First-principles data

the reaction Ru(CH2CHCHCH2)(PhEt)* + O* → Ru(CH2CHCHCH2)* + cyclo[C(CH2CH3)(O)CHCHCHCHCH]* on Ru(0001) precovered with 7.5 O per nm², 1.59 nm² cell, PhEt: ethylbenzene
functional: RPBE//rev-vdW-DF2
remark: an adsorbate's ring lies on the surface, and has nearly left its metal; an adsorbed state may be short-lived; the barrier may be far too high, as the path may not begin at the reactant's lowest pose; the barrier may be too low, as DFT didn't follow the whole path; DFT didn't follow the whole path
activation barrier from the separately adsorbed reactants: 1.69 eV

Langmuir–Hinshelwood step H2* + Br* → HBr* + H* on the (321) surface of Mo precovered with 7.2 Br per nm², 1.11 nm² cell
functional: RPBE//rev-vdW-DF2
remark: the barrier may be too high, as the path starts above the reactants' lowest state; the layer rearranges into a higher form than its reference, and a lower one may exist; only an estimate, as no saddle converged
activation barrier from the separately adsorbed reactants: 2.64 eV
reverse activation barrier from the separately adsorbed products: 1.93 eV

reaction Rh(MeCp)(chd)* + O* → Rh(MeCp)* + cyclo[CH(O)CH2CH2CHCHCH]* on Rh(111) precovered with 7.6 O per nm², 1.57 nm² cell, chd: 1,3-cyclohexadiene
functional: optB88-vdW//rev-vdW-DF2
remark: the same calculation in rev-vdW-DF2 missed its lab check on clean surfaces' barriers; includes a transfer of charge that depends on the cell, and is probably overstated; the layer has a lower arrangement that the search missed; the layer rearranges into a higher form than its reference, and a lower one may exist; the search may have missed a lower arrangement of the layer; the path may rise further; only an estimate, as no saddle converged
activation barrier from the separately adsorbed reactants: 1.31 eV

reaction Pt(CH2CHCH2)2* + O* → Pt(CH2CHCH2)(CH2CHCH)* + OH* on the Pt(111) surface
functional: r2SCAN+rVV10//rev-vdW-DF2
remark: the same calculation in rev-vdW-DF2 missed its lab check
activation barrier from the separately adsorbed reactants: 1.49 eV

reaction IrCl3* + H* → IrCl2* + HCl* on Si-terminated IrSi(011) (axes b < a < c) precovered with 12.7 H per nm², 1.57 nm² cell
functional: rev-vdW-DF2
remark: this method missed its lab check on clean surfaces' barriers; it may split as it lands; the layer rearranges into a higher form than its reference, and a lower one may exist; a lower path may have been missed
activation barrier from the separately adsorbed reactants: 1.08 eV

surface reaction Al(CH3CH(CH2)CH3)3(ads) + RuF5(ads) → Al(CH3CH(CH2)CH3)3F(ads) + RuF4(ads) on Al/Ru-terminated RuAl(110)
functional: optB88-vdW//rev-vdW-DF2
remark: the same calculation in rev-vdW-DF2 missed its lab check; close to its periodic image, so may depend on the cell's size; further bonds break past the saddle
activation barrier from the separately adsorbed reactants: 0.36 eV

the reaction MoCp2* + H* → Mo(Cp)* + CpH* on Si-terminated Mo5Si3(110)
functional: r2SCAN+rVV10//rev-vdW-DF2
remark: the same calculation in rev-vdW-DF2 missed its lab check; the saddle is only one stage's, and another may be higher; the barrier may be far too high, as the path may not begin at the reactant's lowest pose; DFT didn't follow the whole path; the saddle is mainly another motion than the bond's breaking
activation barrier from the separately adsorbed reactants: 2.20 eV

the reaction H2* + I* → HI* + H* on Al/Cu-terminated θ-CuAl2(101)
functional: rev-vdW-DF2
remark: this method missed its lab check
activation barrier from the separately adsorbed reactants: 1.29 eV

reaction NiCp2* + H* → Ni(Cp)* + CpH* on Ni/Si-terminated NiSi(111) precovered with 2.6 H per nm², 1.54 nm² cell
functional: rev-vdW-DF2
remark: this method missed its lab check on clean surfaces' barriers; the layer rearranges into a higher form than its reference, and a lower one may exist; the path may rise further; the barrier may be too low, as DFT didn't follow the whole path; only an estimate, as no saddle converged
activation barrier from the separately adsorbed reactants: 0.94 eV

acac* + H2O* → Hacac* + OH* on Cu(111), Hacac: acetylacetone (enol), acac: acetylacetonate
functional: rev-vdW-DF2
remark: this method missed its lab check; a lower minimum lies just before the saddle
activation barrier from the separately adsorbed reactants: 0.06 eV

reaction CHCCHCCH* + O* → CHCCHCC* + OH* on the Ir(100) surface
functional: optB88-vdW//rev-vdW-DF2
remark: the same calculation in rev-vdW-DF2 missed its lab check
activation barrier from the separately adsorbed reactants: 0.92 eV

AlCl3* + CuI* → AlCl3I* + Cu* over Al/Cu-terminated η2-CuAl(001), axes labelled so that b < c < a
functional: rev-vdW-DF2
remark: this method missed its lab check; the barrier may be too low, as DFT didn't follow the whole path
activation barrier from the separately adsorbed reactants: 1.55 eV

reaction ZrCpCl3* + H* → ZrCpCl2* + HCl* on Si-terminated ZrSi2(021) (axes c < a < b)
functional: RPBE//rev-vdW-DF2
remark: the barrier may be too low, as DFT didn't follow the whole path
activation barrier from the separately adsorbed reactants: 1.59 eV

Langmuir–Hinshelwood step Ni(tmeda)Cl2* + Al(C2H5)2* → Ni(tmeda)Cl* + Al(C2H5)2Cl* on Al-terminated NiAl(100), tmeda: tetramethylethylenediamine
functional: rev-vdW-DF2
remark: this method missed its lab check; further bonds break past the saddle
activation barrier from the separately adsorbed reactants: 0.30 eV

reaction ZrHCp2Cl* + H* → ZrCp2Cl* + H2* on Al-terminated D023-ZrAl3(110)
functional: rev-vdW-DF2
remark: this method missed its lab check
activation barrier from the separately adsorbed reactants: 1.15 eV

reaction Co(tmeda)Cl2* + Si(CH3)3* → Co(tmeda)Cl* + SiCl(CH3)3* on Co(0001), tmeda: tetramethylethylenediamine
functional: r2SCAN+rVV10//rev-vdW-DF2
remark: the same calculation in rev-vdW-DF2 missed its lab check; a bond is so stretched that an adsorbate may be little more than its pieces; the barrier may be far too high, as the path may not begin at the reactant's lowest pose; the path may not begin at the reactant's pose; only an estimate, as no saddle converged
activation barrier from the separately adsorbed reactants: 2.35 eV